First-principles data

tetragonal Mn3Si4 in I4/mmm, (001) face, 9.2 Å thick layer | r2SCAN+rVV10 (remark: doubtful: it includes the strain energy of another functional's geometry) | surface energy: 2.7 J m-2
tetragonal Cl4CrRb2 in I4/mmm, (100) face, 5.0 Å thick layer | PBEsol+SOC (remark: doubtful: it includes the strain energy of another functional's geometry) | surface energy: 0.2 J m-2
orthorhombic ordered Hg0.2Zn0.8Te in Imm2, (010) face, 10.9 Å thick layer | Stillinger-Weber (force field) | surface energy: 0.7 J m-2
trigonal MgRh3Y2 in P-3m1, (10-10) face, 4.0 Å thick layer | r2SCAN+SOC (remark: doubtful: it includes the strain energy of another functional's geometry) | surface energy: 1.6 J m-2
Mg5Bi in P-62m, (10-10) surface, 4.8 Å film | AM05 (remark: doubtful: it includes the strain energy of another functional's geometry) | surface energy: 0.8 J m-2
tetragonal Rh2Ta in I41/amd, (001) face, 17.9 Å thick layer | LDA (remark: doubtful: it includes the strain energy of another functional's geometry) | surface energy: 3.0 J m-2
CaCu2As2 in P4/nmm, (100) surface, 4.1 Å film | HSE (remark: doubtful: it includes the strain energy of another functional's geometry) | surface energy: 0.7 J m-2
trigonal NiPdSn2 in P-3m1, (10-10) face, 10.4 Å thick layer | HSE (remark: doubtful: it includes the strain energy of another functional's geometry) | surface energy: 1.1 J m-2
TiTaNb in I4mm, (100) surface, 8.2 Å film | PET-OMAD-S (machine-learned potential) | surface energy: 2.2 J m-2
HfPd8Al2 in Immm, (010) surface, 10.3 Å film | MS-B86bl (remark: doubtful: it includes the strain energy of another functional's geometry) | surface energy: 1.9 J m-2
tetragonal AlI4Na in I-4, (100) face, 10.7 Å thick layer | PET-OMAD-S (machine-learned potential) | surface energy: 0.0 J m-2
trigonal Al6Cu3Rh in P3m1, (11-20) face, 6.2 Å thick layer | HSE (remark: doubtful: it includes the strain energy of another functional's geometry) | surface energy: 1.4 J m-2
monoclinic Cl2IK in C2/c, (001) face, 8.7 Å thick layer | SG4 | surface energy: 0.0 J m-2
orthorhombic CaGa2Ge2Sr2 in Immm, (010) face, 6.9 Å thick layer | r2SCAN+SOC (remark: doubtful: it includes the strain energy of another functional's geometry) | surface energy: 1.0 J m-2
tetragonal Ni4Pd in I4/m, (110) face, 8.0 Å thick layer | HSE03 (remark: doubtful: it includes the strain energy of another functional's geometry) | surface energy: 1.6 J m-2
tetragonal ordered Mg0.5Zn0.5O in P4/nmm, (100) face, 6.0 Å thick layer | r²SCAN | surface energy: 2.0 J m-2